DFT (PBEsol) run on V4CAs3(10-12) surface in P63/mmc finished: surface energy = 1.78 J/m²
r2SCAN meta-GGA run on Mg2TiO3(10-11) surface in P63/mmc (remark: may be polar) finished: surface energy = 1.60 J/m²
r2SCAN meta-GGA run on Fe2Pd(110) surface in Immm finished: surface energy = 1.90 J/m²
r2SCAN meta-GGA run on HfNb4Mo in P-3m1, (12-32) surface finished: surface energy = 2.42 J/m²